First-principles data

formula, symmetry, method, remark, energy of mixing from Cu2AlS3 and Cu2GaS3 in the Imm2 structure [meV/atom]
monoclinic GaAlCu4S6, Cm, MS0, doubtful: it includes the strain energy of another functional's geometry, 0.481